r²SCAN+rVV10 predicts that SrCa3Sb4S8F4 (space group P1) has a shear elastic modulus of 16 GPa and an E of 40 GPa. Meep, on r²SCAN with the gap of HSE06 predicts that La3BiS6 (space group Pmn21) has an extinction ratio of the wire-grid polariser at a wavelength of 248 nm of 39.1 dB and a 248 nm transmittance as a wire-grid polarizer of 42 %. strained cells' stresses (r²SCAN+rVV10) predicts that ZnGa2SiSb4 (space group I-42m) (temperature: 600, bands: hse06, carriers: electrons, doping: 19) has a P-wave modulus M as provided to AMSET of 104 GPa. Boltzmann equation in r²SCAN+U gives WMo2O6 (space group P42/mnm) a relative contribution of phonon coherences to the lattice thermal conductivity at 300 K (BTE, r2SCAN+U) of 1.00 % and a mean phonon Γ/ω at 300 K (r2SCAN+U BTE) of 0.80 %. r2SCAN meta-GGA gives the (10-18) surface of PdCu5Zn6 (space group P-3m1) a workfunction of 4.46 eV. DD-r²SCANH with spin-orbit coupling gives Mg3Zn(O2)4 (space group R-3) a calculated band-gap energy of 7.65 eV. DFT (PBEsol) predicts that Ni2InP(0 1 2) (space group Pmmn) (non-spin-polarized) has a workfunction of 4.38 eV. r2SCAN meta-GGA predicts that LaY2Si6N11 (space group P4bm) has a cell volume per atom of 12.2 Å3/atom.